Q: What does WC give for a (010)-oriented surface of Mg$_{4}$La$_{2}$PtPd [Amm2] (t$_{film}$ = 4.3 Å)?
A: The work function Φ is 2.1 eV.

Task: estimate the GGA-PBEsol result for the (010) surface of Hf3TaNb2C6 [C2/m] (4.8 Å film).
Answer: work function Φ 3.8 eV